Calculated properties

compound	symmetry	case	method	result
Fe3Al4	I4/mmm, no. 139	(100) surface, 4.5 Å film	DFT-PBEsol	average nearest-neighbor distance ⟨dNN⟩ 2.472 Å; film thickness (nucleus to nucleus) 3.426 Å; minimum distance between any two atoms 2.350 Å
In3GaSb2Bi2	C2	-	DFT-r2SCAN	In–neighbour distance averaged over the 4 closest atoms 2.879 Å; Ga–neighbour distance averaged over the 4 closest atoms 2.720 Å
Pt2NiZn	I4/mmm, no. 139	-	MACE-MPA-0 (machine-learned potential)	volume per atom 14.0 Å³ per atom
Li5AgCu	Imm2	-	DFT-HSE06	theoretical E_gap 0.00 eV